{"compound": "hydroxylated (11̄02) surface of α-Al₂O₃ at OH coverages of 4.1 nm⁻² (terminal) and 4.1 nm⁻² (bridging)", "system": "band of the O-H stretch of OH bonded to Al (one mode per cell) at the reacting site before the step O-H* + SiMe3(NMe2) → O-SiMe3* + HNMe2, 1.2 nm² cell", "method": "rev-vdW-DF2", "remark": "such values missed their lab check in r2SCAN+rVV10", "harmonic frequency [cm^-1]": 3730}
{"compound": "N diffusion along the coincidence interface of Cu(111) with N-terminated wurtzite AlN(000-1)", "system": "matched at 13:9 surface cells, rotated by 13.9°, AlN strained by -2.2% and -2.2%", "method": "RPBE", "remark": "the same calculation in r2SCAN missed its lab check; an idealized interface; the cell's two interfaces act on each other across the thin layer", "energy difference between substitutional N and the most stable state of N there [eV]": 0.00, "energy of interstitial N above the most favourable N configuration there [eV]": 0.01}